First-principles data

amorphous ternary oxide containing indium and zinc in a mole ratio of 5 to 1, O atom (bonded to 4 In; 3.59 Å from the defect) at an O vacancy holding two H (charge +2; as one H on metal and a hydroxyl; the missing O was bonded to 2 In and 1 Zn; nearest metals Zn at 1.9 Å, In at 2.3 Å, In at 2.5 Å, Zn at 2.7 Å and In at 3.4 Å) | r²SCAN (remark: not checked against measurements; a learned potential made the glass; without the cell's charged background, about 0.2 eV higher per unit of positive charge; with the core hole its sign may differ) | initial-state O 1s binding-energy shift (relative to its element's mean in the defect-free film) -0.06 eV | initial-state O 1s binding-energy shift (relative to the same atom without the defect) 0.11 eV
theta-Al2O3 (C2/m), Ga on Al's site next to Hf on Al's site, charge 0, spin 1/2, on the Al site with 4 O at a mean 1.77 Å and the Al site with 6 O at a mean 1.93 Å, about C1 symmetry, nucleus: Al with 6 O at 1.79 to 2.01 Å, 3.06 Å from the atom with the most spin | PBEsol on HSE06 geometries (remark: this charge is never the stable one; the isotropic part lacks core polarization) | isotropic ²⁷Al hyperfine coupling a 78.3 MHz | axial ²⁷Al hyperfine coupling b (A∥ = a + 2b) 2.24 MHz
HfO2 (Pca21), F on O's site next to a vacancy of O, charge 0, spin 1/2, on the O site with 3 Hf at a mean 2.10 Å and the O site with 4 Hf at a mean 2.18 Å, about C1 symmetry, nucleus: O with 3 Hf at 2.03 to 2.12 Å, 4.37 Å from the atom with the most spin | r²SCAN on HSE06 geometries (remark: the electron may be partly the host's own) | quadrupole coupling eQVzz/h of ¹⁷O 1.35 MHz | net spin on the atom (in its Voronoi cell) 0.029 electrons
2H-CdS (P6₃mc) doped with Cl at 6.25% of the S sites (1.2×10²¹ Cl per cm³), periodically repeated neutral impurity, at the pure host's r2SCAN+rVV10 lattice constants, SOC not included | TASK on r²SCAN geometries (remark: the same calculation in HSE06 missed its lab check) | Fermi level above the valence band edge 3.795 eV | rise of the absorption edge 1.119 eV | optical effective mass of the electrons 0.535 m_e | unscreened plasma energy 1.79 eV
Ir (Fm-3m), cleavage through a sheet of Ge on Ir sites in the (111) plane, 3.91 Ge per nm² or 1 per 4 primitive cells of the plane, neutral cell, cut between atomic planes 2.22 Å apart | r²SCAN | rigid separation energy (rigidly separated, far apart) 4.501 J/m²
ZnMgSe$_{2}$ (P$\bar{4}$m2), interstitial titanium atom ($\mathrm{Ti_{i}}$), alloy with an ordered atomic arrangement | DD-RSH-CAM (remark: a lower state may be missing; less sure for a partly filled d or f shell; this method missed its lab check) | transition level above valence band (+3/+2) 0.39 eV | transition level below conduction band (+3/+2) 3.36 eV | transition level above valence band (+2/+1) 2.56 eV | transition level below conduction band (+2/+1) 1.19 eV | transition level above valence band (+1/0) 3.74 eV | transition level below conduction band (+1/0) 0.01 eV
2H-WSe$_{2}$, rhenium–vacancy complex (ReW–VSe), 2H, expt. lattice, +1 charge state | r²SCAN | Bader charge of W (mean over 2 atoms 2.5 Å from the defect's centre) 0.99 e | Bader charge of Se (mean over 2 atoms 2.6 Å from the defect's centre) -0.46 e | Bader charge of Se (one atom 2.7 Å from the defect's centre) -0.43 e | Bader charge of Se (mean over 2 atoms 3.4 Å from the defect's centre) -0.54 e | Bader charge of W (mean over 2 atoms 3.5 Å from the defect's centre) 1.10 e | Bader charge of Se (mean over 2 atoms 3.5 Å from the defect's centre) -0.42 e
the aqueous equilibrium [Mo(OH)4(H2O)2] + C4H6O6 ⇌ [Mo(C4H3O6)(OH)(H2O)2] + 3 H2O, ligand, in any protonation state: L-tartrate | r²SCAN-D4/SMD//B3LYP-D4 with no outer waters (remark: not checked against measurements, and ωB97M-V/SMD's mean absolute error on binding constants is 9.3 log units) | log10 of the equilibrium constant at 25 °C 12.1
fluorine-doped anatase TiO$_{2}$ (I41/amd), 0.781% O-site substitution, 4.6×10²⁰ cm⁻³, periodic dopants in charge state q = 0, undoped lattice parameters from r2SCAN, w/o SOC | LAK on r²SCAN geometries (remark: not checked against measurements) | shift of the valence band edge on doping (aligned at the host's cores) -0.024 eV | spectral weight kept by the valence band edge 99 % | share of the valence band edge on F 0.0 % | shift of the conduction band edge on doping (aligned at the host's cores) 0.014 eV | spectral weight kept by the conduction band edge 99 % | share of the conduction band edge on F 0.0 %
H$_{2}$* → 2 H* on Si-terminated TaSi$_{2}$(10$\bar{1}$2) at 11.8 Si nm⁻² precoverage, A = 1.53 nm² | r²SCAN+rVV10//rev-vdW-DF2 (remark: the same calculation in rev-vdW-DF2 missed its lab check on clean surfaces' barriers; the clean surface's value is doubtful; it binds differently on the clean surface) | energy of the transition state less that on the clean surface, both relative to the gas -0.03 eV
iodine-doped CdTe (F-43m) with a dopant concentration of 9.0×10²⁰ atoms/cm³ (6.25% of the tellurium replaced), periodically repeated neutral impurity, at the pure host's r2SCAN+rVV10 lattice constants, SOC not included | LAK on r²SCAN geometries (remark: not checked against measurements) | dopant scattering potential for electrons (rms matrix element times cell volume, between states 0.96 Å⁻¹ apart and 1.06 eV from the band edge) 22 eV Å³
bare Ge(100), with buckled dimers (p(2×2)), C atom (bonded to 2 C and F; one of 2 alike) of intact adsorbed hexafluorobutadiene, coverage 0.78 per nm² | r²SCAN+rVV10 | shortest bond length C-C 1.34 Å | longest bond length C-C 1.50 Å | bond length C-F 1.34 Å | height above the adsorbate-free surface's top heavy atom 1.4 Å